Computed values

## hydroxylated m-HfO2(-111) surface with terminal OH, bridging OH and H2O coverages of 2.3, 2.3 and 2.3 nm⁻², surface Hf atom (bonded to 7 O; 2.0 Å below the adsorbate-free surface's top heavy atom) beside intact adsorbed Hf(NMe2)4, areal coverage of 0.76 per square nanometer
PBEsol ΔSCF on r²SCAN+rVV10 geometries results
remark: its lab check passed, but had no case like this; at best metastable, as a reacted form is lower; a bond of the surface opens; less sure for a transition metal in a compound
Hf 4f7/2 BE shift from the substrate signal: 0.21 eV